1. beta-yttrium disilicate: derived from r²SCAN and from AFQMC on cohesion (with the RPA's size correction) cohesive energy by AFQMC per volume 0.5336 eV/Å³
2. Sc<sub>5</sub>As<sub>4</sub>Te [P6<sub>3</sub>/mmc, No. 194]: r2SCAN magnetic moment 0.00 μB/atom
3. Zr4TaAl3 [I4/mcm], (111) surface: r2SCAN work function 3.91 eV
4. Cs2LiScCl6 [R-3m], (01-12) surface: r2SCAN surface energy 0.16 J/m2
5. Ti<sub>4</sub>As<sub>3</sub> [I-43d, No. 220]: r2SCAN shear modulus 77 GPa, Young's modulus 196 GPa
6. manganese titanate [Pnma, No. 62]: r²SCAN+U bulk modulus 205 GPa [observed: bulk modulus = 227 GPa (perovskite (GdFeO3 type), MnTiO3 III, 298 K, compressibility)]
7. SrMg<sub>2</sub>Ga<sub>2</sub>N<sub>4</sub> [C2/m, No. 12]: HSE06 computed band gap 2.83 eV
8. δ′-dititanium nitride: r2SCAN magnetic moment 0.00 μB/atom
9. AgTe<sub>5</sub> [Cmcm, No. 63]: r²SCAN+rVV10 volume 29.5 Å³/atom
10. SrInAl [C2/m]: r2SCAN shear modulus 30 GPa, Young's modulus 73 GPa
11. Mg<sub>2</sub>AgCd<sub>8</sub> [P4/mmm, No. 123]: r2SCAN magnetic moment 0.00 μB/atom
12. HfMn<sub>6</sub>Sn<sub>6</sub> [P6/mmm, No. 191], (10-11) surface plane: r2SCAN work function 4.40 eV
13. half-Heusler TiPdSn, temperature: 300, doping: 20: a constant relaxation time in r²SCAN with spin-orbit coupling Seebeck coefficient with 10²⁰ electrons per cm³ at 300 K from the bands alone -211 μV/K, Seebeck coefficient with 10²⁰ holes per cm³ at 300 K from the bands alone 247 μV/K
14. CuSiO3 [Pmma]: spin-polarised G0W0 from HSE06 (with r²SCAN+U's spin-orbit coupling added) splitting of the conduction edge between the spins by G0W0 from HSE06 with spin-orbit coupling 0.00 eV, band gap by G0W0 from HSE06 with spin-orbit coupling 6.28 eV, margin from the conduction edge up to the lowest empty d level by G0W0 from HSE06 with spin-orbit coupling 0.00 eV
15. BaY<sub>2</sub>NiO<sub>5</sub> [Immm, No. 71]: r²SCAN+U largest atomic moment 1.61 μB, magnetisation 0.00 T, lead of parallel spins over the best other order -57 meV per magnetic atom
16. Bi<sub>4</sub>GeTe<sub>7</sub> [P-3m1, No. 164], (10-14) surface plane: r²SCAN+rVV10 surface energy 0.41 J/m2